r2SCAN ΔSCF on r2SCAN+rVV10 geometries run on hydroxylated m-HfO2(-111) slab with 2.3 singly coordinated and 2.3 bridge-bonded OH groups per nm² of surface, surface Hf atom (bonded to 6 O, and to O of the adsorbate; 1.9 Å below the adsorbate-free surface's top heavy atom; one of 2 alike) beside intact adsorbed tricarbonyl(1,3-cyclohexadiene)ruthenium, at a coverage of 0.76/nm² (remark: its lab check passed, but had no case like this; less sure for a transition metal in a compound) finished: core-level Hf 4f7/2 binding-energy shift (relative to the substrate's own line) = 0.21 eV, initial-state part of the Hf 4f7/2 shift (relative to the substrate's own line) = 0.18 eV, final-state (screening) part of the Hf 4f7/2 shift (relative to the substrate's own line) = 0.03 eV
RPBE run on hcp Co in P63/mmc, Ru on Co's site (remark: this method missed its lab check) finished: relaxation volume = 3.7 Å³, slope of the formation energy with tensile biaxial strain in the (001) plane = -72 meV/%, slope of the formation energy with tensile strain under uniaxial stress along [100] = -20 meV/%
PBE0-D3(BJ)//ωB97X-D3(BJ) run on ion-pair production in the gas phase (e + RuF2Cl2 → RuFCl2⁺ + F⁻ + e) (remark: not checked against measurements; a ground state's spin is unsure) finished: thermochemical threshold energy at 0 K = 9.69 eV
PBEsol on r2SCAN+rVV10 geometries run on magnesium substituting for aluminum at the 180-degree domain wall on (21-30) in wurtzite AlN, IDB*-type boundary kinked every 2½ cells, advancing by displacement of its kinks, defect in the -1 charge state, 82 Å² of wall per defect (remark: not checked against measurements; uncorrected for its images' field, which can attract the wall) finished: binding energy to the wall (positive if they attract) = 0.073 eV, size of its energy difference between the two domains = 0.000 eV
PBE0-D3(BJ)//ωB97X-D3(BJ) run on the gas-phase dissociative ionization e⁻ + GaFCl → GaF + Cl⁺ + 2 e⁻ (remark: not checked against measurements) finished: thermochemical threshold energy at 0 K = 14.92 eV
ωB97M-V//ωB97X-D3(BJ) run on the gas-phase dissociative electron attachment e⁻ + InHEt → InEt + H⁻ (remark: not checked against measurements) finished: thermochemical threshold energy at 0 K = 0.71 eV
HSE06 ΔSCF on r2SCAN+rVV10 geometries run on gaseous bis(cyclopentadienyl)iron (FeCp2), Fe atom (bonded to 10 C), isolated-molecule calculation (remark: its calibration, in a metal, may not carry over; less sure for a transition metal in a compound) finished: core-level Fe 2p3/2 binding energy (from the vacuum level, calibrated to one measured line) = 713.65 eV
r2SCAN run on AlN in P63mc, B4 structure, uniaxial strain εzz with z ⊥ (10-10), εxx = εyy = 0 finished: strain energy (at 18% tensile strain) = 338.7 meV/atom, strain energy (at 19.5% tensile strain) = 384.3 meV/atom, strain energy (at 21% tensile strain) = 428.5 meV/atom